First-principles data

Calculations on one impact of a neutral 25 eV Ne atom on Si(100)-(2×1), with one Cl on each dimer atom (incident along the normal, on a line that passes 1.91 Å from Si 1.2 Å below the top and 0.14 Å from Si 2.5 Å below the top, slab at 0 K, depths below the host's highest atom, negative above it) with r²SCAN molecular dynamics (remark: one trajectory, not a mean) yield a kinetic energy of the projectile (at 26.2 fs) of 23.49 eV, a kinetic energy of the projectile (at 30.7 fs) of 19.44 eV, a kinetic energy of the projectile (at 37.3 fs) of 3.76 eV, a kinetic energy of the projectile (at 61.6 fs) of 1.04 eV, a kinetic energy of the projectile (at 120.2 fs) of 0.76 eV and a kinetic energy of the projectile (at 225.2 fs) of 0.24 eV.